First-principles data

SiC (F-43m), N on C's site at the perfect screw dislocation, Burgers vector 1/2⟨110⟩, line along ⟨110⟩, core structure: glide set, reconstructed with a double period, one defect per 12.3 Å of line | HSE06 on r2SCAN geometries (remark: not checked against measurements) | equilibrium charge state q at the dislocation core for EF = E_VBM + Eg/2: 1 e | most stable charge state in the bulk with the Fermi level at mid-gap: 1 e | charge transition level ε(+1/0) at the dislocation core, relative to the bulk VBM: 1.45 eV | charge transition level ε(0/-1) at the dislocation core, relative to the bulk VBM: 2.08 eV
Ga-Zn-O in the amorphous phase (Ga:Zn at. ratio 2:1), Ga atom (bonded to 4 O; 3.92 Å from the defect) at an O vacancy with one H 2.0 Å away (charge -1; as H on metal; the missing O was bonded to 2 Ga and 2 Zn; the metals nearest to the vacant site are Ga at 1.5 Å, Zn at 1.6 Å, Ga at 2.0 Å, Zn at 2.7 Å and Zn at 2.8 Å) | LAK on r2SCAN geometries (remark: such values missed their lab check; a learned potential made the glass; metals trap two of the electrons) | quadrupole interaction constant C_Q of the ⁷¹Ga nucleus: -19.6 MHz
(100) surface of silicon, initially bare with p(2×2) buckled dimers, after addition of 13.5 fluorine atoms per square nanometer, one impact of a neutral 50 eV Ar atom, incident along the normal, aimed at a point 0.1 Å from the highest Si atom, on a line that passes 1.30 Å from F 0.8 Å above the top and 1.50 Å from F 0.6 Å above the top, slab at 0 K | r2SCAN molecular dynamics (remark: the slab is thin for this impact; one trajectory, not a mean) | E_kin of the remaining atoms at the final time step (422 fs): 9.68 eV | rise in the system's potential energy when the run ends at 422 fs: 14.11 eV | E_diss (damping into the surrounding solid, end of the 422 fs run): 24.37 eV
In-Ga-O in the amorphous phase (In:Ga at. ratio 2:1), Ga atom (bonded to 4 O; 3.96 Å from the defect) at an O vacancy (charge 0; the missing O was bonded to 4 In; nearest metals In at 1.8 Å, In at 1.9 Å, In at 2.4 Å, In at 2.5 Å and Ga at 3.5 Å) | HSE06 on r2SCAN geometries (remark: such values missed their lab check; a learned potential made the glass) | quadrupole interaction constant C_Q of the ⁷¹Ga nucleus: -25.3 MHz
α-cristobalite SiO2(101) with 4.9 single silanols per nm², etch step (*O)SiF3 + HCl(g) + H2O(g) → *OH + H2O(g) + SiClF3(g) (HCl breaking the last Si-O back bond, with H2O as the proton's relay; once the site has reacted with 2 HF), 1.63 nm² cell | r2SCAN+rVV10 (remark: a proton is already shared or passed in the adsorbed state) | ZPE contribution to E_coads of both molecules before reaction: 0.23 eV
corundum (Al₂O₃), pair made of germanium incorporated on the aluminum sublattice and nitrogen incorporated on the oxygen sublattice (Ge_Al–N_O), charge -1, spin 1/2, about C1 symmetry, nucleus: Ge with 1 N at 1.79 Å and 4 O at 1.98 to 2.21 Å, part of the defect and with the most spin | DD-PBE0 on HSE06 geometries (remark: this charge is never the stable one) | CQ(⁷³Ge): 114 MHz | local spin population from Voronoi analysis: 0.432 electrons
AlN, pair made of titanium incorporated on the aluminum sublattice and zirconium incorporated on the aluminum sublattice (Ti_Al–Zr_Al), charge -1, spin 1/2, about Cs symmetry, nucleus: Zr with 5 N at 2.09 to 2.59 Å, part of the defect and with the most spin | hybrid DFT (HSE06) (remark: not checked against measurements; the ground state is unsure) | quadrupolar coupling constant of ⁹¹Zr: 34.2 MHz | quadrupole asymmetry parameter: 0.54
the product complex of the gas-phase ligand exchange MoO2Br2 + GeH4 → MoH(O)2Br + GeH3Br, singlet | ωB97X-D3(BJ) | entropy change from the isolated reactants at 298 K and 1 bar: -124.4 J/(mol K) | Hirshfeld fragment charge (first reactant): -0.12 e
BN (F-43m, No. 216), N recoil, bonded to 4 B, 184-atom cell at 0 K, kicked about 3° off [100], 52° from pointing at a bonded neighbour, on a line that passes 0.2 Å from the N atom 3.6 Å ahead, one trajectory after a recoil of 29.7 eV | DFT (r2SCAN) (remark: not checked against measurements) | max. PE over trajectory frames (perfect lattice taken as zero): 24.62 eV
elementary step MoOI₄* + * → MoOI₃* + I* on Mo₅Si₃(110) with Si termination | r2SCAN+rVV10//rev-vdW-DF2 (remark: the same calculation in rev-vdW-DF2 missed its lab check) | Ea from the adsorbed reactant: 0.06 eV | ETS − E(gas-phase reactant): -4.85 eV
GaAlSb2 (P-4m2), Nb on Ga's site, an ordered alloy | hybrid DFT (HSE06) | only stable charge state q: 0.00 e
As dangling bond on an As–As pair whose other back-bonds go to two Ga, near the Al₂O₃/As-terminated GaAs(001) interface, 1.6 Å into the GaAs from interface 2, the lower As-terminated (001) face of GaAs against Al2O3, total charge 0, reaction: As-H + H2O → As-OH + H2 | HISS (remark: one path at one site in one model; an end point may not be fully relaxed; not checked against measurements) | relative energy of the final state (zero = neutral passivated site alone + H₂O gas): 0.07 eV
hydroxylated monoclinic HfO₂(-111) surface (2.3 terminal OH/nm², 2.3 bridging OH/nm²), surface O atom (bonded to H and Hf, and to Si of the adsorbate; 0.2 Å above the adsorbate-free surface's top heavy atom) beside intact adsorbed SiF2, coverage 0.76 per nm² | HSE06 ΔSCF on r2SCAN+rVV10 geometries (remark: its lab check passed, but had no case like this) | EB(O 1s) (adsorbate-free surface E_vac = 0, calibrated to one experimental line): 538.22 eV | O 1s chemical shift referenced to the substrate's own O 1s line: 3.02 eV
TaB₂ (P6/mmm, No. 191), palladium diffusing by the vacancy mechanism, on Ta's site, paired with a vacancy of Ta | RPBE on r2SCAN geometries (remark: not checked against measurements; activation energies built on it missed their lab check) | in-plane migration barrier, (001) plane: 4.86 eV | Em (3D), upper bound: 7.32 eV | highest saddle-point energy for solute jumps, relative to the most stable solute–vacancy pair: 0.51 eV
COOH on the (0001) surface of ruthenium precovered with 4.9 C₂H₅ species per nm², 1.02 nm² cell | optB88-vdW//rev-vdW-DF2 (remark: the same calculation in rev-vdW-DF2 missed its lab check on clean surfaces; the layer has a lower arrangement that the search missed; the search may have missed a lower arrangement of the layer) | formation energy E_f with respect to gaseous H₂O, CH₄ and H₂: 0.94 eV | change in adsorption energy relative to the clean surface (positive = weaker binding): -0.02 eV
Si DB with Si_2O backbonding near the HfO₂/Si(001) interface, 0.4 Å into the Si from interface 1, the upper (001) face of Si against HfO2, total charge 0, reaction: Si-H + H′2 → Si-H′ + HH′ | RPBE + transition-state theory with a kT/h prefactor (remark: one path at one site in one model; the products have a lower arrangement; the same calculation in HSE06 missed its lab check) | log10 of the ZPE-corrected reverse rate constant in s⁻¹ at 125 °C: -10.1 | log10 of the ZPE-corrected reverse rate constant in s⁻¹ at 400 °C: -0.4